Calculated properties

1. TaVMo2 in #225, spin-orbit: if heavy: the Boltzmann equation for a metal (on r²SCAN's electron-phonon coupling, with PBEsol's spin-orbit correction) phonon-limited resistivity at 300 K 6.19 μΩ cm, phonon-limited resistivity at 300 K along the best direction in r2SCAN, with any correction for spin-orbit coupling 6.19 μΩ cm, ratio of the highest to the lowest resistivity by direction in r2SCAN, with any correction for spin-orbit coupling 1.00, mean free path of electrons at 300 K in r2SCAN, with any correction for spin-orbit coupling 11.7 nm, Drude lifetime of the electrons at 300 K in r2SCAN, with any correction for spin-orbit coupling 13.8 fs, resistivity at 300 K of a square wire 8 nm wide in r2SCAN, with any correction for spin-orbit coupling 15.2 μΩ cm
2. TaVIr2Si2 in P-4m2: r2SCAN meta-GGA theoretical least direct gap 1.01 eV